DFT results

According to MACE-MPA-0 (machine-learned potential), Li2MgSnS4 [Pc] has a Hill shear modulus of 16.76 GPa, a VRH Young's modulus of 43.21 GPa, a νH of 0.289, a polycrystalline longitudinal sound velocity of 4.663 km/s, a polycrystalline transverse sound velocity of 2.542 km/s and a ΘD (elastic) of 297.6 K.
At the r2SCAN+SOC level, Sr₃NiSb₂O₉ [P3̄m1] shows a largest on-site spin moment of 1.686 Bohr magnetons and a maximum on-site orbital magnetic moment (absolute value) of 0.088 Bohr magnetons.